DFT results

HSE06 run on RbScF2Cl2 (space group P4/mmm) finished: V/N = 23.5 Å^3/atom